DFT results

We ran r2SCAN+rVV10 on an isolated slab with 5 metal-atom layers built from bulk ferroelectric Pca21 Hf0.5Zr0.5O2 in the (001) orientation (c-axis bulk polarization, alternating hafnium and zirconium planes, uncovered surfaces, face polarity assigned as cut) (remark: not checked against measurements) and found that its energy of the crystal that it was cut from relative to the bulk monoclinic (P21/c) phase is 39.3 meV per cation.
We ran r2SCAN on r2SCAN+rVV10 geometries on an isolated slab with 6 metal-atom layers built from bulk ferroelectric Pca21 HfO2 in the (001) orientation (polar c axis, 2 NH3 adsorbed on each surface per 26 Å² cell, surfaces labeled by the as-cut polarization) (remark: not checked against measurements) and found that its energy of the crystal that it was cut from relative to the bulk monoclinic (P21/c) phase is 61.7 meV per cation.
We ran PBEsol on r2SCAN+rVV10 geometries on an isolated slab with 8 metal-atom layers built from bulk ferroelectric Pca21 ZrO2 in the (011) orientation (polar along c, unpassivated, lateral cell optimized, areas and face polarities as cut) (remark: not checked against measurements) and found that its energy of the crystal that it was cut from relative to the bulk monoclinic (P21/c) phase is 52.3 meV per cation.